Calculated properties

tetragonal AgSbH₄F₂ [I4/mmm] was studied in HSE06 (remark: doubtful: it includes the strain energy of another functional's geometry), where its alloy formation enthalpy from the Fm-3m parent compounds AgSbF₆ and AgSbH₆ equals -6.155 meV per atom.